Simulation summary

* V4PtAu5N2 (No. 187): r2SCAN calculated E_g 0.0 eV